Simulation summary

- Ni2Al3 (P-3m1), dissolved Sb, rich limits set by the pure elements or spontaneous vacancies, ignoring other compounds: PBEsol on r²SCAN geometries (remark: the same calculation in r2SCAN missed its lab check; may not be converged with the cell's size; this route is in doubt) equilibrium activation energy for diffusion by the Ni vacancy mechanism, relative to its most stable site (Ni-rich limit) 7.00 eV, equilibrium Ea for Ni-vacancy-assisted diffusion from the ground-state site, Al-rich 2.86 eV